Computed values

[HSE06 on r2SCAN geometries] a-In-Zn-O (cation ratio In:Zn = 1:3), O atom (of those within 4 Å) whose 1s level changes most at an O vacancy (charge +2) (remark: such values missed their lab check; a learned potential made the glass; some sites include a lasting rearrangement of the glass): absolute value of C_Q(¹⁷O), averaged over 34 sites = 2.83 MHz, smallest absolute ¹⁷O NQCC (C_Q) of 34 oxygen sites = 1.34 MHz, maximum absolute nuclear quadrupole coupling constant C_Q of oxygen-17 among 34 sites = 5.22 MHz, 1σ width of the distribution of oxygen-17 quadrupolar coupling (C_Q) magnitudes over 34 sites = 0.83 MHz, ¹⁷O C_Q magnitude (mean of the 8 sites with 2 In and 2 Zn neighbors) = 2.81 MHz, ¹⁷O C_Q magnitude (mean of the 14 sites with 1 In and 3 Zn neighbors) = 2.48 MHz
[r2SCAN] amorphous Ga-Zn oxide (Ga:Zn = 2:1), hydroxyl's O at interstitial H (charge +1) (remark: such values missed their lab check; a learned potential made the glass; some sites include a lasting rearrangement of the glass): absolute value of C_Q(¹⁷O), averaged over 32 sites = 6.01 MHz, smallest absolute ¹⁷O NQCC (C_Q) of 32 oxygen sites = 3.34 MHz, maximum absolute nuclear quadrupole coupling constant C_Q of oxygen-17 among 32 sites = 7.75 MHz, 1σ width of the distribution of oxygen-17 quadrupolar coupling (C_Q) magnitudes over 32 sites = 0.98 MHz, size of the quadrupole coupling C_Q of ¹⁷O, mean over the 12 sites where it's bonded to 2 Ga = 6.51 MHz, ¹⁷O C_Q magnitude (mean of the 10 sites with 1 Ga and 1 Zn neighbors) = 6.40 MHz